Ca5MgO6 (P-3m1) by DFT-r2SCAN -> ΔEf -3.14 eV per atom
radium nitrate (Ra(NO3)2) (No. 62) by DFT-HSE06 -> calculated min. direct gap 5.29 eV